{"compound": "Pb3Se4Sn", "space_group": "No. 139", "system": "(1 0 0)-oriented surface, 6.1 Å film", "method": "HSE06", "ionisation energy [eV]": 4.54}